First-principles data

When ZrNb4VIr2 in P-4m2, No. 115 is calculated with DFT (LDA) (remark: doubtful: it includes the strain energy of another functional's geometry), the ZrNb5Ir2–ZrV5Ir2 mixing energy (P-4m2 endmembers as reference) is 13.71 meV atom⁻¹.
We ran DFT (PBEsol) on PdPt2NiGe2(11-20) surface in P3m1, No. 156 (4.0 Å film) and found that its surface energy is 1.59 J m⁻².
When CaPdNiAl5 in Imm2, No. 44 is calculated with DFT (PBEsol), the electronic DOS in a window of about ±0.2 eV centered on the Fermi energy is 0.342 states/eV per atom, the G_Hill is 47.40 GPa, the Young's modulus (Voigt–Reuss–Hill average) is 120.6 GPa, the Voigt-Reuss-Hill Poisson ratio ν_VRH is 0.272, the polycrystalline longitudinal elastic wave velocity v_l is 6.080 km/s and the v_t (polycrystal) is 3.401 km/s.
When WTiMo2Se7S in P1, No. 1 (far pair) is calculated with rev-vdW-DF2, the electronic DOS in a window of about ±0.4 eV centered on the Fermi energy is 0.373 states/eV per atom.
When Sr4IrS6 in R-3c, No. 167 is calculated with LAK, the atomic volume is 24.6 Å³/atom.
We ran HLE16 on Cd2HgSeTe2 in Cmc2_1, No. 36 and found that its calculated widest band gap in the vicinity of the Fermi level is 0.980 eV and its calculated ε(lowest unoccupied) − ε(highest occupied) is 0.980 eV.
When KLiRhF6 in P312, No. 149 is calculated with r2SCAN+D3(BJ) (remark: doubtful: it includes the strain energy of another functional's geometry), the ΔH_f is -2.42 eV atom⁻¹.
We ran hybrid DFT (HSE06) on a neutral Nb vacancy in NbW2Mo5 in I4/mmm (32-atom cell, from the pure elements) (remark: doubtful: it includes the strain energy of another functional's geometry) and found that its defect formation energy is 5.05 eV.
We ran hybrid DFT (HSE06) on ScZr2Zn3(110) surface in P4/mmm, No. 123 (9.3 Å film) (remark: doubtful: it includes the strain energy of another functional's geometry) and found that its surface energy is 1.71 J m⁻².
We ran DFT (PBEsol) on the neutral V_Ge defect in Yb4Os7Ge6 in Im-3m, No. 229 (34-atom cell, from the pure elements) and found that its defect formation energy is 3.32 eV.
When the neutral Sb_P defect (site 3 of 4) in Ga7P4Sb3 in Cm, No. 8 (42-atom cell, from the pure elements) is calculated with SCAN+rVV10 (remark: doubtful: it includes the strain energy of another functional's geometry), the defect formation energy is 0.44 eV.
We ran HISS on filled Re3B-type V3PN(110) surface (5.9 Å film) and found that its vacuum work function is 3.87 eV.
When a neutral Fr vacancy in FrRb2Ag3Sb2 in R-3m (32-atom cell) is calculated with revPBE0, the calculated widest band gap in the vicinity of the Fermi level is 1.730 eV and the maximum local spin moment is 0.075 μB.
When Sc2Rh3Ga in P-3m1, No. 164 is calculated with PBEsol+DMFT, the largest long-lived d-shell local moment in the paramagnetic state is 0.036 μB, the instantaneous d-shell moment (maximum over sites) is 1.181 μB and the effective mass enhancement is 1.040.
We ran DFT (r2SCAN) on the (100) surface of Zn5Se2Te3 in Imm2 (4.2 Å film) and found that its electron affinity (EA) is 2.90 eV.
When FePd3Au(001) surface in C2/c, No. 15 (4.5 Å film) is calculated with hybrid DFT (HSE06) (remark: doubtful: it includes the strain energy of another functional's geometry), the surface energy is 1.18 J m⁻².